[harmonic transition-state theory on r²SCAN+rVV10//rev-vdW-DF2] reaction NH3* + F* → NH2* + HF* on Ru(0001) precovered with 13.8 O per nm², 1.02 nm² cell (remark: the same calculation in rev-vdW-DF2 missed its lab check on clean surfaces' barriers; the layer rearranges into a higher form than its reference, and a lower one may exist): log10 of the forward rate constant in s⁻¹ (200 °C, per site at unit coverages) = 7.1, log10 of the forward rate constant in s⁻¹ (300 °C, per site at unit coverages) = 8.0, log10 of the forward rate constant in s⁻¹ (400 °C, per site at unit coverages) = 8.7, log10 of the backward rate constant in s⁻¹ (300 °C, per site at unit coverages) = 5.8
[harmonic transition-state theory on optB88-vdW//rev-vdW-DF2] Si₃H₈* → SiH₃SiHSiH₃* + H* on Si-terminated C54-TiSi₂(111) with 8.8 Br/nm² preadsorbed, 1.36 nm² cell (remark: the same calculation in rev-vdW-DF2 missed its lab check on clean surfaces' barriers; the surface itself rearranges; the layer rearranges into a lower form than its reference; it may split as it lands; the layer has a lower arrangement that the search missed; counts from the reactant's rearranged layer; the top may be too high, as its layer is in a higher form than the reactant's; the search may have missed a lower arrangement of the layer; may include a further rebuilding of the surface; the layer is metastable): log10 of the forward rate constant in s⁻¹ (200 °C) = -11.0, log10 of the forward rate constant in s⁻¹ (300 °C) = -7.1, log10 of the forward rate constant in s⁻¹ (400 °C) = -4.4
[harmonic transition-state theory on r²SCAN+rVV10//rev-vdW-DF2] the reaction CH3CH(CH3)OH* → CH3CH(CH3)O* + H* on Rh(111) precovered with 3.0 PF3 per nm², 1.01 nm² cell (remark: the same calculation in rev-vdW-DF2 missed its lab check on clean surfaces' barriers; the slab's lower magnetic state isn't used; may be too fast, as any rise to the separated fragments isn't counted): log10 of the forward rate constant in s⁻¹ (200 °C) = 5.2, log10 of the forward rate constant in s⁻¹ (300 °C) = 6.5, log10 of the forward rate constant in s⁻¹ (400 °C) = 7.4
[harmonic transition-state theory on RPBE//rev-vdW-DF2] CH₂NH₂* dissociating to CH₂NH* + H* on Al/Cu-terminated θ-CuAl₂(101): log10 of the forward rate constant in s⁻¹ (200 °C) = 2.1, log10 of the forward rate constant in s⁻¹ (300 °C) = 4.0, log10 of the forward rate constant in s⁻¹ (400 °C) = 5.4, log10 of the backward rate constant in s⁻¹ (300 °C, per site at unit coverages) = 3.3
[harmonic transition-state theory on RPBE//rev-vdW-DF2] the reaction Al(hfac)* → Al* + hfac* on Cu(111), hfac: hexafluoroacetylacetonate: log10 of the forward rate constant in s⁻¹ (200 °C) = -16.8, log10 of the forward rate constant in s⁻¹ (300 °C) = -11.3, log10 of the forward rate constant in s⁻¹ (400 °C) = -7.5, log10 of the backward rate constant in s⁻¹ (300 °C, per site at unit coverages) = 13.1
[harmonic transition-state theory on optB88-vdW//rev-vdW-DF2] the reaction chd* → cyclo[CH2CHCHCHCHCH]* + H* on Mo(110) precovered with 10.7 O per nm², 1.12 nm² cell, chd: 1,3-cyclohexadiene (remark: the same calculation in rev-vdW-DF2 missed its lab check on clean surfaces' barriers; the layer rearranges into a higher form than its reference, and a lower one may exist; the layer has a lower arrangement that the search missed; may be too fast, as any rise to the separated fragments isn't counted): log10 of the forward rate constant in s⁻¹ (200 °C) = 9.6, log10 of the forward rate constant in s⁻¹ (300 °C) = 10.1, log10 of the forward rate constant in s⁻¹ (400 °C) = 10.5
[harmonic transition-state theory on rev-vdW-DF2] splitting of surface-bound Co(CH₂CHCH₂)(CO)₃ into surface-bound Co(CH₂CHCH)(CO)₃ and H on the Co/Si-terminated (100) face of CoSi already carrying 3.8 CO adsorbates per square nanometer, 1.56 nm² cell (remark: this method missed its lab check on clean surfaces' barriers): log10 of the forward rate constant in s⁻¹ (200 °C) = 1.9, log10 of the forward rate constant in s⁻¹ (300 °C) = 3.8, log10 of the forward rate constant in s⁻¹ (400 °C) = 5.1, log10 of the backward rate constant in s⁻¹ (300 °C, per site at unit coverages) = 0.5, log10 of the reaction probability per collision from the gas (300 °C, if the layer doesn't block it) = 0.0
[harmonic transition-state theory on optB88-vdW//rev-vdW-DF2] dissociation of adsorbed AlCl₃ into adsorbed AlCl₂ and Cl on Al/Sc-terminated Al₃Sc(111) with 5.2 preadsorbed I atoms per nm², 1.16 nm² cell (remark: the same calculation in rev-vdW-DF2 missed its lab check on clean surfaces' barriers; the saddle has no imaginary mode on a rigid slab; the layer rearranges into a higher form than its reference, and a lower one may exist; may be too fast, as any rise to the separated fragments isn't counted): log10 of the forward rate constant in s⁻¹ (200 °C) = 7.9, log10 of the forward rate constant in s⁻¹ (300 °C) = 8.7, log10 of the forward rate constant in s⁻¹ (400 °C) = 9.2